Compound	Functional	Remark	Result
Si0.3125Ge0.6875/Si0.875Sn0.125 on Ge(001)	HSE06+SOC	the electron barrier from the first layer into the second missed its lab check	hole barrier from the first layer into the second 0.281 eV; theoretical second layer's gap 0.733 eV
Ga$_{0.875}$In$_{0.125}$N–GaN heterointerface on a (0001) GaN substrate	HSE06+SOC	this method failed a lab check: barrier for holes	hole barrier from the first layer into the second 0.153 eV
In$_{0.3125}$Al$_{0.5}$Ga$_{0.1875}$N–Ga$_{0.5625}$Al$_{0.4375}$N heterointerface on a (10$\bar{1}$0) GaN substrate	HSE06+SOC	this method failed a lab check: barrier for holes	hole barrier from the first layer into the second 0.205 eV
GaN/In0.1875Ga0.8125N on GaN(0001)	HSE06+SOC	this method failed a lab check: barrier for holes	hole barrier from the first layer into the second -0.193 eV
GaN/In0.3125Al0.375Ga0.3125N on GaN(0001)	HSE06+SOC	this method failed a lab check: barrier for holes	hole barrier from the first layer into the second -0.028 eV
Ga0.9375In0.0625N–In0.25Al0.4375Ga0.3125N heterointerface on a (0001) Ga0.9375In0.0625N substrate	HSE06+SOC	this method failed a lab check: barrier for holes	hole barrier from the first layer into the second 0.185 eV
Al$_{0.75}$In$_{0.25}$N–Ga$_{0.9375}$Al$_{0.0625}$N heterointerface on a (0001) GaN substrate	HSE06+SOC	this method failed a lab check: barrier for holes	hole barrier from the first layer into the second -0.266 eV
In$_{0.6875}$Ga$_{0.3125}$As$_{0.875}$Sb$_{0.125}$–In$_{0.0625}$Al$_{0.25}$Ga$_{0.6875}$Sb heterointerface on a (001) InAs substrate	HSE06+SOC	-	hole barrier from the first layer into the second -0.347 eV; theoretical first layer's gap 0.161 eV